First-principles data

Compound  Symmetry  System  Theory  Result  expt.
palmierite-type Ba₃Nb₂O₈  -  -  r2SCAN+rVV10  density 5.41 g/cm³; energy above competing phases 45 meV/atom; cohesive energy 6.51 eV/atom  -
zircon-type YVO₄  -  -  r2SCAN meta-GGA  density 4.24 g/cm³; energy above competing phases -200 meV/atom; cohesive energy 6.65 eV/atom  density = 4.22 g/cm³ (298 K)
orthorhombic MgSiN₂  -  -  r2SCAN meta-GGA  density 3.15 g/cm³; energy above competing phases -215 meV/atom; cohesive energy 5.36 eV/atom  density = 3140 kg/m³, or 3.14 g/cm³ (ceramic, 300 K)
CaB₂C₂  I4/mcm, no. 140  -  r2SCAN+rVV10  density 2.72 g/cm³; energy above competing phases -80 meV/atom; cohesive energy 6.49 eV/atom  -
MnIn₄  Im3̄m, no. 229  -  r2SCAN meta-GGA  density 7.05 g/cm³; cohesive energy 2.61 eV/atom; states at Fermi level 0.38 per eV per atom  -
CaPd₇  Fm3̄m, no. 225  -  r2SCAN meta-GGA  density 10.32 g/cm³; energy above competing phases 3 meV/atom; cohesive energy 4.13 eV/atom; states at Fermi level 1.45 per eV per atom  -
TiGe  Pnma  -  DFT (PBEsol)  density 6.41 g/cm³; energy above competing phases 31 meV/atom; states at Fermi level 0.23 per eV per atom  TiGe (orthorhombic, Pmm2): density = 5.86 g/cm³
LiAlSi  F4̄3m, no. 216  -  r2SCAN meta-GGA  density 1.99 g/cm³; energy above competing phases -102 meV/atom; cohesive energy 3.53 eV/atom  -
SrCoN  P4₂/mmc, no. 131  -  r2SCAN meta-GGA  density 5.26 g/cm³; energy above competing phases 10 meV/atom; cohesive energy 4.35 eV/atom; states at Fermi level 0.06 per eV per atom  -
ZrTaN  P4/nmm  -  DFT (PBEsol)  density 11.18 g/cm³; energy above competing phases 32 meV/atom; states at Fermi level 0.50 per eV per atom  -
pyrochlore Ca₂Ru₂O₇  -  -  r2SCAN meta-GGA  density 4.94 g/cm³; energy above competing phases 9 meV/atom; cohesive energy 5.31 eV/atom  -
NaBaBS₃  P2₁/c, no. 14  -  r2SCAN+rVV10  density 3.28 g/cm³; energy above competing phases -28 meV/atom; cohesive energy 4.63 eV/atom  -
V2RuPt  Cmmm  -  r2SCAN meta-GGA  density 11.98 g/cm³; energy above competing phases 41 meV/atom; cohesive energy 5.79 eV/atom; states at Fermi level 0.57 per eV per atom  -
KBiS2  R-3m  -  r2SCAN meta-GGA  density 4.75 g/cm³; energy above competing phases -68 meV/atom; cohesive energy 3.19 eV/atom  -
CoAl₂O₄  Fd3̄m, no. 227  -  r2SCAN+U  density 4.41 g/cm³; energy above competing phases -54 meV/atom  density = 4370 kg/m³ (291 K)
MgVO₃  Cmcm, no. 63  -  r2SCAN+U  density 2.95 g/cm³; energy above competing phases -1 meV/atom  -
Bi₃SbS₆  P2₁/m, no. 11  -  r2SCAN+rVV10  density 6.27 g/cm³; energy above competing phases 2 meV/atom; cohesive energy 3.31 eV/atom  -
CsSnS3  P-1  -  r2SCAN+rVV10  density 3.83 g/cm³; cohesive energy 3.57 eV/atom  density = 3.78 g/cm³ (triclinic, single crystal, X-ray density)
Ti2AlB2  Cmmm  -  r2SCAN meta-GGA  density 4.23 g/cm³; energy above competing phases 24 meV/atom; cohesive energy 5.89 eV/atom; states at Fermi level 0.33 per eV per atom  -
VTe₂  C2/m, no. 12  -  r2SCAN+rVV10  density 6.55 g/cm³; energy above competing phases 99 meV/atom; cohesive energy 3.76 eV/atom; states at Fermi level 0.47 per eV per atom  -
CrF₄  C2/c, no. 15  -  r2SCAN+U  density 3.40 g/cm³; energy above competing phases -11 meV/atom  CrF4 (amorphous): density = 2.89 g/cm³
orthorhombic perovskite BiInO₃  Pna2₁, no. 33  -  r2SCAN meta-GGA  density 8.73 g/cm³; cohesive energy 4.18 eV/atom  -
Fe₂Al₃  I4/mmm, no. 139  -  r2SCAN meta-GGA  density 5.15 g/cm³; energy above competing phases 56 meV/atom; cohesive energy 4.22 eV/atom; states at Fermi level 0.54 per eV per atom  -
AgCuHgSnTe₄  I4̄, no. 82  -  r2SCAN+rVV10  density 6.61 g/cm³; energy above competing phases 10 meV/atom; cohesive energy 2.85 eV/atom  -
NaCl-type LiI  -  -  r2SCAN meta-GGA  density 4.08 g/cm³; energy above competing phases 23 meV/atom; cohesive energy 2.78 eV/atom  density = 4.076 g/cm³ (cubic), cohesive energy = 529 kJ/mol (heats of formation)
MgCd₂S₃  Cmc2₁, no. 36  -  r2SCAN meta-GGA  density 3.91 g/cm³; energy above competing phases 8 meV/atom; cohesive energy 3.21 eV/atom  -
Sr₃(AsO₄)₂  R3̄m, no. 166  -  r2SCAN+rVV10  density 5.04 g/cm³; energy above competing phases -174 meV/atom; cohesive energy 5.26 eV/atom  -
wurtzite-stannite Cu₂CdSiSe₄  -  -  r2SCAN meta-GGA  density 5.41 g/cm³; energy above competing phases -3 meV/atom; cohesive energy 3.43 eV/atom  -
Cu₂AlBS₄  I4̄, no. 82  -  r2SCAN+rVV10  density 3.80 g/cm³; energy above competing phases 12 meV/atom; cohesive energy 4.53 eV/atom  -
Y₂Ru  P2₁/m, no. 11  no spin  r2SCAN meta-GGA  density 6.38 g/cm³; cohesive energy 5.13 eV/atom; states at Fermi level 0.444 per eV per atom  -
Ni₅(PO₄)₄  P1̄, no. 2  -  r2SCAN+U  density 3.91 g/cm³; energy above competing phases 76 meV/atom  -
K2NiF4-type K₂CoF₄  -  -  r2SCAN meta-GGA  density 3.30 g/cm³; energy above competing phases -5 meV/atom; cohesive energy 4.14 eV/atom  density = 3.22 g/cm³